Computed values

Calculations on Cd on Ge's site in diamond-cubic Ge in Fd-3m (at the measured lattice, charge -1, spin 1/2, about Cs symmetry, nucleus: Cd with 4 Ge at 2.51 to 2.58 Å, part of the defect, 2.58 Å from the atom with the most spin) with PBEsol on HSE06 geometries (remark: probably depends on the cell's size; sensitive to the k-mesh; rough, as it's sensitive to the k-mesh; the isotropic part lacks core polarization) yield an isotropic ¹¹¹Cd hyperfine coupling a of 20.0 MHz and an axial ¹¹¹Cd hyperfine coupling b (A∥ = a + 2b) of -32.5 MHz.